DFT results

compound  symmetry  functional  density of states at the Fermi level [per eV per atom]
Hf$_{5}$PdSb$_{3}$  P6$_{3}$/mcm  r2SCAN meta-GGA  0.58
Au$_{6}$ScZr$_{5}$  Cm  r2SCAN meta-GGA  0.58
Pd$_{3}$Rh  I4/mmm  r2SCAN meta-GGA  0.87
AgCuHf  P4/nmm  r2SCAN meta-GGA  0.33
Ca$_{4}$Zn  P-42$_{1}$c  r2SCAN meta-GGA  0.77
AlNiTh  P-62m  r2SCAN meta-GGA  0.37
Ca$_{3}$NPd  Pmma  r2SCAN meta-GGA  0.29
Mg$_{2}$Pd$_{5}$Sb$_{2}$  P4/mmm  r2SCAN meta-GGA  0.34
Ga$_{5}$U$_{3}$  Cmcm  r2SCAN meta-GGA  0.67
Mn$_{8}$MoRu$_{3}$  P3m1  r2SCAN meta-GGA  0.81
Ni$_{2}$RhSb$_{6}$  P-31m  r2SCAN meta-GGA  0.28
B$_{2}$Mg$_{2}$Ni$_{5}$Zn  P4/mbm  r2SCAN meta-GGA  0.42